First-principles data

Compound, Symmetry, System, Method, Remark, Magnetic moment per atom [Bohr magnetons per atom]
NiWO4, P2/c, -2% biaxial strain in the (001) plane, TASK, not the ground state, 0.33